Compound	Symmetry	Theory	Result
La₃PdAg	C2/m, monoclinic	r2SCAN meta-GGA	per-atom electron population of the occupied La(5d) states 2.2; occupied La 5d band centre relative to EF -1.39 eV; per-atom electron population of the occupied La(4f) states 0.1; occupied La 4f band centre relative to EF -1.59 eV; per-atom electron population of the occupied Pd(4d) states 9.2; occupied Pd 4d band centre relative to EF -3.50 eV
ZrNbNiP	P2₁/m, monoclinic	r2SCAN meta-GGA	per-atom electron population of the occupied P(3p) states 3.7; occupied P 3p band centre relative to EF -4.74 eV